DFT results

crystal	case	theory	remark	result
Cl-covered Al(100) at a coverage of 12.6 Cl atoms/nm², starting from the clean surface	reaction Cl(g) → Cl(surface), surface unit cell of 1.27 nm²	RPBE//r²SCAN+rVV10	r2SCAN+rVV10 missed its lab check; a rebuilt layer, which a real surface needn't reach	coverage-averaged reaction energy, 0 → this coverage -3.22 eV
clean (101) surface of anatase TiO2 with 7.8 O nm⁻² exchanged for Cl at a ratio of 2 Cl per O	reaction O(surface) + Cl2(g) → 2 Cl(surface) + 1/2 O2(g), surface unit cell of 1.16 nm²	RPBE//r²SCAN+rVV10	not checked against measurements; a rebuilt layer, which a real surface needn't reach	coverage-averaged reaction energy, 0 → this coverage 0.43 eV
F-covered Mo(100) at a coverage of 10.1 F atoms/nm², starting from the clean surface	reaction HF(g) → F(surface) + 1/2 H2(g), surface unit cell of 0.79 nm²	RPBE//r²SCAN+rVV10	r2SCAN+rVV10 missed its lab check; r2SCAN+rVV10's magnetism here may be an artefact	coverage-averaged reaction energy, 0 → this coverage -1.25 eV
initially bare CoSi2(111), ending in a Si-Co-Si trilayer, after adsorbing 12.8 F per nm²	reaction F(g) → F(surface), surface unit cell of 1.10 nm²	r²SCAN+rVV10	not checked against measurements; a rebuilt layer, which a real surface needn't reach	coverage-averaged reaction energy, 0 → this coverage -5.15 eV
rearranged model of OH-containing a-InGaZnO4 with HCl adsorbed at an areal density of 5.2 nm⁻²	reaction HCl(g) → HCl(surface, split or whole), surface unit cell of 1.16 nm²	rev-vdW-DF2//r²SCAN+rVV10	not checked against measurements; a rebuilt layer, which a real surface needn't reach; one patch of a glass that a learned potential made	coverage-averaged reaction energy, 0 → this coverage -1.38 eV; coverage-averaged reaction energy, 3.4 nm⁻² → this coverage -1.13 eV
HCl-adsorbed hydroxylated β-Ga2O3(010) (2.9 HCl/nm² on a surface with 5.8 terminal and 5.8 bridging OH/nm²)	reaction HCl(g) → HCl(surface, split or whole), surface unit cell of 1.37 nm²	r²SCAN+rVV10	not checked against measurements	coverage-averaged reaction energy, 0 → this coverage -1.47 eV; coverage-averaged reaction energy, 1.5 nm⁻² → this coverage -1.32 eV
4H-SiC(0001), with one H on each top Si atom, after replacing 1.0 H per nm² by F	reaction H(surface) + HF(g) → F(surface) + H2(g), surface unit cell of 0.98 nm²	rev-vdW-DF2//r²SCAN+rVV10	r2SCAN+rVV10 missed its lab check on metals; on the hexagonally stacked one of this polytype's two terraces	coverage-averaged reaction energy, 0 → this coverage -1.29 eV
AlN(10-10), with one OH on each top Al and one H on each top N, after replacing 1.1 OH per nm² by F	reaction OH(surface) + HF(g) → F(surface) + H2O(g), surface unit cell of 0.93 nm²	RPBE//r²SCAN+rVV10	not checked against measurements; the starting surface has a lower form	coverage-averaged reaction energy, 0 → this coverage -0.51 eV